Computed values

N substituting for O (6-fold site) in KNbO3 (P4mm) (1 in 24) was studied in SevenNet-0 (machine-learned potential), where its substitution energy equals 4.46 eV.
The Au_Ru defect in RuAl intermetallic (P4/mmm) (+3% biaxial strain in the (001) plane, 1/16 doping) was studied in PET-MAD-S 1.6 (machine-learned potential), where its substitution energy equals -0.44 eV.
Within PET-OMAD-S (machine-learned potential), the As_Si defect in ordered Ge0.875Si0.125 (R3) (1-in-4 replacement) is found to have a substitution energy of -0.01 eV.
The Zr_Nb defect in titanium niobium boride (TiNbB2) (Amm2) (1-in-7 replacement) was studied in SevenNet-l3i5 (machine-learned potential), where its substitution energy equals 0.41 eV.